Si(100)-(2×1), with one OH and one H on each dimer, and every OH on the same side of the row, full inhibitor layer of butanethiol (bound by BuSH + OH* → C4H9S* + H2O), 1.18 nm² cell, 3.4 molecules per nm² by r2SCAN+rVV10 (remark: this layer may not form) → highest occupied level of the slab relative to vacuum -4.66 eV, conduction-band edge of the slab with respect to the vacuum level -3.24 eV